{"formula": "bare GaAs(110)", "case": "surface As atom (bonded to H and 3 Ga; 0.4 Å below the adsorbate-free surface's top heavy atom) beside reacted HBr (split into Br (on Ga) and H (on As)), coverage 0.74 per nm²", "xc": "r²SCAN on r²SCAN+rVV10 geometries", "remark": "other products may be lower", "net Bader charge of the arsenic atom in the ground state [e]": -0.32, "Bader charge of As with the core hole (hole charge included) [e]": -0.42}
{"formula": "aluminium arsenide", "case": "As-on-Al antisite defect, charge 0", "xc": "DFT (r2SCAN)", "Bader effective charge of an individual As atom at a distance of 0.0 Å from the defect center [e]": 0.24, "avg. Bader charge (4 As sites, 2.6 Å from defect center) [e]": -1.56, "avg. Bader charge (4 Al sites, 4.0 Å from defect center) [e]": 2.00, "avg. Bader charge (7 Al sites, 4.1 Å from defect center) [e]": 2.00, "avg. Bader charge (3 As sites, 4.7 Å from defect center) [e]": -1.99}
{"formula": "zinc telluride", "sg": "No. 216", "case": "As substituting for Te at an intrinsic stacking fault (ISF) on (111), charge -1", "xc": "DFT (r2SCAN)", "Bader charge of As at the site nearest the fault plane [e]": -0.78, "nearest-neighbour distance of As at the site closest to the fault plane [Å]": 2.402, "Bader charge on As in the bulk-like region far from the fault [e]": -0.78, "shortest bond length of As in the bulk-like region away from the fault [Å]": 2.399}
{"formula": "gallium mononitride", "case": "defect pair of a substitutional As impurity at the N site and a substitutional As impurity at the N site, charge 0, atom: As with 4 Ga at 2.24 to 2.27 Å, part of the defect", "xc": "DFT (r2SCAN)", "net Bader charge on As in the ground state [e]": -0.93}
{"formula": "Mo", "sg": "Im-3m", "case": "As on Mo's site at the coherent twin boundary on (112)", "xc": "DFT (r2SCAN)", "Bader charge of As at the site nearest the fault plane [e]": -0.85, "nearest-neighbour distance of As at the site closest to the fault plane [Å]": 2.736, "Bader charge on As in the bulk-like region far from the fault [e]": -0.84, "shortest bond length of As in the bulk-like region away from the fault [Å]": 2.741, "relaxation volume Ω_rel in the bulk-like region distant from the fault [Å3]": -1.4}
{"formula": "elemental rhodium", "sg": "No. 225", "case": "As substituting for Rh at an intrinsic stacking fault (ISF) on (111)", "xc": "DFT (r2SCAN)", "Bader charge of As at the site nearest the fault plane [e]": 0.12, "nearest-neighbour distance of As at the site closest to the fault plane [Å]": 2.677, "Bader charge on As in the bulk-like region far from the fault [e]": 0.12, "shortest bond length of As in the bulk-like region away from the fault [Å]": 2.687, "relaxation volume Ω_rel in the bulk-like region distant from the fault [Å3]": 1.0}
{"formula": "CuAu-I ordered In0.5Ga0.5As", "sg": "No. 115", "case": "substitutional Sn impurity at the In site, In and Ga in alternate (001) planes (the real alloy is mostly random), charge +1", "xc": "DFT (r2SCAN)", "avg. Bader charge (4 As sites, 2.6 Å from defect center) [e]": -0.67, "avg. Bader charge (4 In sites, 4.2 Å from defect center) [e]": 0.71, "avg. Bader charge (7 Ga sites, 4.2 Å from defect center) [e]": 0.68}
{"formula": "aluminium", "sg": "No. 225", "case": "As_Al at the (111) CTB", "xc": "r²SCAN (VASP)", "Bader charge of As at the site nearest the fault plane [e]": -1.5, "distance from As on the site closest to the fault plane to its nearest Al neighbor [Å]": 2.845, "off-center displacement of As at the site closest to the fault plane [Å]": 0.00, "Bader charge on As in the bulk-like region far from the fault [e]": -1.5, "minimum As–Al distance far from the fault plane [Å]": 2.847, "As off-site displacement (far from the fault plane) [Å]": 0.00}
{"formula": "gold", "sg": "No. 225", "case": "As_Au at the (111) CTB", "xc": "r²SCAN (VASP)", "Bader charge of As at the site nearest the fault plane [e]": 0.2, "distance from As on the site closest to the fault plane to its nearest Au neighbor [Å]": 2.929, "off-center displacement of As at the site closest to the fault plane [Å]": 0.00, "Bader charge on As in the bulk-like region far from the fault [e]": 0.2, "minimum As–Au distance far from the fault plane [Å]": 2.923, "As off-site displacement (far from the fault plane) [Å]": 0.00}
{"formula": "(2×2)-O_fcc/Ir(111) at θ_O = 0.25", "case": "As atom (bonded to 3 H, and to Ir of the surface) of intact adsorbed AsH3, coverage 0.98 per nm²", "xc": "r²SCAN on r²SCAN+rVV10 geometries", "net Bader charge of the arsenic atom in the ground state [e]": 0.93, "Bader charge of As with the core hole (hole charge included) [e]": 0.53, "gain in QTAIM electron population of the adsorbate due to the core hole (exaggerates the charge transfer)": 0.72}